First-principles data

GGA-PBEsol gives the Mn-Ga compound MnGa (No. 221) a density of states within about 0.2 eV of the Fermi level of 0.846 states/eV per atom, a mean Fermi velocity of 3.032 10⁵ m/s, a spin polarisation near the Fermi level of -70.48 % and a largest spin moment on one atom of 1.819 μB.
GGA-PBEsol predicts that the tungsten zirconium carbide WZrC2 (No. 174) has a density of states within about 0.4 eV of the Fermi level of 0.497 states/eV per atom, a shear modulus (Hill average) of 93.41 GPa, a Young's modulus (Hill average) of 250.8 GPa, an elastic constant C11 of 324.9 GPa, an elastic constant C12 of 199.7 GPa and an elastic constant C13 of 212.1 GPa.
MACE-MPA-0 (machine-learned potential) predicts that CuPb2As3 (Cc) has a shear modulus (Hill average) of 12.37 GPa, a Young's modulus (Hill average) of 34.30 GPa, a highest zone-centre vibration of the computed cell of 231.1 cm⁻¹, a Poisson's ratio (Hill average) of 0.386, a longitudinal speed of sound in a polycrystal of 3.106 km/s and a transverse speed of sound in a polycrystal of 1.339 km/s.
AM05 gives the yttrium lutetium oxide YLuO4 (No. 12) (remark: doubtful: it includes the strain energy of another functional's geometry) an energy of mixing from YO2 and LuO2 in the C2/m structure of 1.137 meV/atom.
HISS+SOC predicts that Pb5ZnSe6 (C2/m) has a computed smallest direct gap of 1.047 eV.
HSE gives the strontium aluminum gold sulfide SrAlAuS3 (No. 63) a computed band gap of 2.3 eV.
r²SCAN predicts that ordered Ta0.75Nb0.25Pd2 (No. 12) has a density of 13.23 g/cm³, a mean distance to the nearest neighbour of 2.770 Å, a lattice constant a of 9.432 Å, a lattice constant b of 8.434 Å, a lattice constant c of 4.807 Å and a β of the conventional cell of 102.6 °.
GGA-PBEsol predicts that LaAg2Al2 (I4/mmm) (at 3 GPa) has a density of states within about 0.2 eV of the Fermi level of 0.632 states/eV per atom.